First-principles data

1. CsCl-type CsBr in Pm-3m, (110) surface, 12.0 Å film: PBEsol VBM depth below vacuum 5.24 eV; vs observed: CsBr (Pm-3m): ionisation energy = 7.29 eV (photoelectric threshold)